DFT results

TM gives Pt_Pd in PdCo3SiGe3 [Cm] (1 in every 4 substituted) (remark: doubtful: it includes the strain energy of another functional's geometry) an energy of substitution of -0.1 eV.